{"compound": "Ba2CoAuN", "space_group": "P4/mmm, no. 123", "method": "HSE06", "atomic volume [Å3/atom]": 23.3}
{"compound": "TiV2", "space_group": "Cmmm", "method": "PET-OMat-S (machine-learned potential)", "remark": "without LO-TO splitting", "maximum zone-center phonon frequency (no LO-TO splitting) [cm^-1]": 258}
{"compound": "FeMn", "space_group": "Pm-3m, no. 221", "method": "r2SCAN", "remark": "doubtful", "atomic volume [Å3/atom]": 11.7}
{"compound": "EuPtSn2Si", "space_group": "I4mm", "method": "r2SCAN", "formation energy per atom [eV/atom]": -0.67}
{"compound": "HfZr2", "space_group": "P-62m, no. 189", "method": "PET-OMat-S (machine-learned potential)", "formation energy per atom [eV/atom]": 0.00}
{"compound": "Sb4Se3", "space_group": "Pnma, no. 62", "method": "PET-OMat-S+D3(BJ) (machine-learned potential)", "remark": "doubtful: it relaxed to a cell whose proportions differ from the given one's by over 8%", "isotropic shear modulus μ (Hill approximation) [GPa]": 10.54, "VRH Young's modulus [GPa]": 27.19, "ν_VRH": 0.290}
{"compound": "CuHg2AlTe4", "space_group": "I-42m, no. 121", "method": "LDA", "c13 [GPa]": 52.62, "c33 [GPa]": 76.62, "c44 [GPa]": 23.52, "ν_VRH": 0.359, "polycrystalline longitudinal sound velocity [km/s]": 3.496, "polycrystalline transverse sound velocity [km/s]": 1.641}
{"compound": "YFe2Ga2C", "space_group": "P4/mmm, no. 123", "method": "WC", "DOS near EF (about ±0.2 eV) [states/eV per atom]": 0.618}